Computed values

Q: What does SOGGA give for Li₂ZnSiS₂Te₂ [C2]?
A: The directional harmonic mean hole mass ⟨1/m_h*⟩⁻¹ is 1.072 m_0 and the ω_max(Γ) of the simulation cell is 511.9 cm⁻¹.

Task: estimate the PBEsol result for Li₂TlAlS₄ [C2].
Answer: lattice parameter along the a axis 7.990 angstrom, unit cell dimension b 10.78 angstrom, lattice parameter c 5.650 angstrom, ρ 3.602 g/cc, average nearest-neighbour interatomic distance 2.338 angstrom and average distance between S and its 4 nearest neighbours 2.414 angstrom

Task: estimate the TM result for bismuth at the hafnium position (site 2 of 2) in HfSnO₄ [Pmmm] (on 1 of 4 sublattice sites) (remark: doubtful: it includes the strain energy of another functional's geometry).
Answer: substitutional energy 8.26 eV

Task: estimate the optB88-vdW result for CsCl-type PdIn.
Answer: DOS within ~0.4 eV of E_F 0.342 states/eV per atom